Formula & Symmetry & System & Functional & Remark & Isotropic ⁷⁷Se hyperfine coupling a [MHz] & Axial ⁷⁷Se hyperfine coupling b (A∥ = a + 2b) [MHz] \\
\hline
α-quartz silicon dioxide & P3$_2$21 & Se$_{O}$ defect, charge +1, spin 1/2, about C1 symmetry, nucleus: Se with 2 Si at 2.28 to 2.30 Å, part of the defect and with the most spin & PBEsol on HSE06 geometries & the isotropic part lacks core polarization; in a test radical the isotropic part was over 25% off the all-electron value & -34.2 & 391 \\